First-principles data

PBEsol on HSE06 geometries run on wurtzite AlN (P63mc), As on N's site, charge +2, spin 1, about Cs symmetry, nucleus: Al with 4 N at 1.85 to 2.15 Å, 1 As at 2.49 Å and 3 Al at 2.62 Å, 2.49 Å from the atom with the most spin finished: aluminum-27 nuclear quadrupole coupling eQV_zz/h = 14.9 MHz, Voronoi spin population of the atom = 0.045 electrons
DD-PBE0 on HSE06 geometries run on α-Al2O3, Sb-on-Al substitution (SbAl), charge +1, spin 1/2, about C3 symmetry, nucleus: Al with 6 O at 1.84 to 1.98 Å, 3.25 Å from the atom with the most spin, mean of 3 alike (remark: this charge is never the stable one) finished: aluminum-27 nuclear quadrupole coupling eQV_zz/h = 2.59 MHz, Voronoi spin population of the atom = 0.000 electrons
PBEsol on HSE06 geometries run on rutile TiO2, vacancy–Al defect pair (VO–AlTi), charge +2, spin 1/2, about C1 symmetry, nucleus: Al with 5 O at 1.77 to 1.92 Å, part of the defect, 1.92 Å from the atom with the most spin finished: aluminum-27 nuclear quadrupole coupling eQV_zz/h = 6.51 MHz, Voronoi spin population of the atom = -0.007 electrons
DD-PBE0 on HSE06 geometries run on α-quartz SiO2, Ge–Al defect pair (GeSi–AlSi), charge 0, spin 1/2, about C1 symmetry, nucleus: Al with 4 O at 1.69 to 1.84 Å, part of the defect, 1.84 Å from the atom with the most spin (remark: HSE06, which gave the structure, may spread the hole too far) finished: aluminum-27 nuclear quadrupole coupling eQV_zz/h = 16.9 MHz, Voronoi spin population of the atom = -0.010 electrons
DD-PBE0 on HSE06 geometries run on monoclinic HfO2 (P21/c), Al on Hf's site next to interstitial H, charge -1, spin 1/2, about C1 symmetry, nucleus: Al with 6 O at 1.87 to 2.13 Å, part of the defect, 4.24 Å from the atom with the most spin (remark: this charge is never the stable one) finished: aluminum-27 nuclear quadrupole coupling eQV_zz/h = 6.02 MHz, Voronoi spin population of the atom = 0.000 electrons
r²SCAN on HSE06 geometries run on β-Si3N4, C–Al defect pair (CN–AlSi), charge +1, spin 1/2, on the N site with 3 Si at a mean 1.73 Å, about C1 symmetry, nucleus: Al with 3 N at 1.78 to 1.79 Å and 1 C at 2.26 Å, part of the defect, 2.26 Å from the atom with the most spin finished: aluminum-27 nuclear quadrupole coupling eQV_zz/h = 21.1 MHz, Voronoi spin population of the atom = 0.060 electrons